Formula	Space group	Functional	Result
Nb3Si2	P4/mbm	r2SCAN meta-GGA	volumetric mass density 7.01 g/cm3; formation energy ΔEcp relative to the most competing phases 16 meV per atom; energy of cohesion 6.43 eV/atom; electronic density of states at the Fermi level N(EF) 0.66 per eV per atom
tetragonal SrCaSn2O6	P4/mmm	r2SCAN meta-GGA	volumetric mass density 5.81 g/cm3; formation energy ΔEcp relative to the most competing phases 106 meV per atom; energy of cohesion 5.10 eV/atom
hexagonal KSnSb	P63mc	r2SCAN+rVV10	volumetric mass density 4.31 g/cm3; formation energy ΔEcp relative to the most competing phases -38 meV per atom; energy of cohesion 2.82 eV/atom
LiBiGe3Te5	R3m	r2SCAN+D4	volumetric mass density 6.25 g/cm3; formation energy ΔEcp relative to the most competing phases 45 meV per atom